Compound	System	Functional	Remark	Result
bare ruthenium (0001) substrate	band of the antisymmetric W-F stretch of F bonded to W (one mode per cell) at the reacting site after the step WF5* → WF4* + F* (earlier: WF6 dissociates at its bond to F), supercell cross-section 1.0 nm²	rev-vdW-DF2	the product may have lower forms	mean length of the stretching bonds 1.860 Å
α-quartz SiO$_2$(0001) surface with 9.7 geminal silanols/nm²	band of the Si-O stretch of OH bonded to Hf and Si (one mode per cell) at the reacting site after the step O-H* + HfCl4 → O-HfCl3* + HCl, supercell cross-section 1.4 nm²	r2SCAN+rVV10	the product may have lower forms	mean length of the stretching bonds 1.674 Å; Cartesian force constant between the bond's two atoms (along the bond) 18.5 eV/Å²
bare buckled-dimer Si(100)-p(2×2) surface	band of the antisymmetric Si-C stretch of CH3 bonded to Si (mixed with the rock of CH3 bonded to Si; the lower in wavenumber of 2 such; one mode per cell) at the reacting site after the step SiMe3Cl → SiMe3* + Cl*, supercell cross-section 1.2 nm²	PBEsol	the product may have lower forms	mean length of the stretching bonds 1.879 Å
HfO$_2$(001) (monoclinic, hydroxylated, 7.6 bridging OH/nm²)	band of the antisymmetric Hf-O stretch of OH bonded to two Hf (mixed with the bend of OH bonded to two Hf; one mode per cell) at the reacting site after the step O-H* + (O)2HfCl2* → (O)3HfCl* + HCl (earlier: HfCl4 binds at O-H and loses Cl as HCl, then the grafted group loses Cl as HCl to another O-H; one surface proton had also moved), supercell cross-section 1.1 nm²	PBEsol	the product may have lower forms	mean length of the stretching bonds 2.170 Å